Calculated properties

With rev-vdW-DF2, we obtain for Ti(CH3CH(CH3)OH)(CH3CH(CH3)O)3N adsorbed on N/Ti-terminated TiN(100) a longest carbon-oxygen bond length in the adsorbate of 1.46 Å and an internal Ti-N bond length of the adsorbate of 1.76 Å.
With rev-vdW-DF2, we obtain for MoCp(CO)2(NO) adsorbed on Mo(110) precovered with 1.1 (Cp) per nm² (1.75 nm² cell) (remark: it may split as it lands) a longest carbon-oxygen bond length in the adsorbate of 1.36 Å, an internal Mo-N bond length of the adsorbate of 2.00 Å and an internal N-O bond length of the adsorbate of 1.48 Å.
Calculations on SiClOC(CH3)(CHC(CH3)(O)) adsorbed on Sc/Si-terminated ScSi(010) (axes c < a < b) with rev-vdW-DF2 (remark: the program warned about an electronic state) yield a longest carbon-oxygen bond length in the adsorbate of 1.46 Å, an internal O-Si bond length of the adsorbate of 1.71 Å and an internal Si-Cl bond length of the adsorbate of 2.33 Å.
With rev-vdW-DF2, we obtain for Co(CH3C(O)CHC(CH2)O) adsorbed on Si-terminated CoSi2(111) a longest carbon-oxygen bond length in the adsorbate of 1.36 Å and an internal Co-O bond length of the adsorbate of 1.91 Å.
With rev-vdW-DF2, we obtain for Ir(cyclo[CCHCHCHCH])(CO)2 adsorbed on Al/Ir-terminated IrAl(110) a longest carbon-oxygen bond length in the adsorbate of 1.18 Å.
With rev-vdW-DF2, we obtain for Ti(CH3CH(CH3)O)(CH3C(CH3)O) adsorbed on Si-terminated C49-TiSi2(021) (axes a < c < b) (remark: the surface itself rearranges) a longest carbon-oxygen bond length in the adsorbate of 1.50 Å.
Calculations on Ru(CH3C(O)CHC(CH2)O)(acac)(CO)2 adsorbed on Ru(0001) (acac: acetylacetonate) with rev-vdW-DF2 yield a longest carbon-oxygen bond length in the adsorbate of 1.34 Å, an internal C-H bond length of the adsorbate of 1.14 Å and a longest ruthenium-carbon bond length in the adsorbate of 2.06 Å.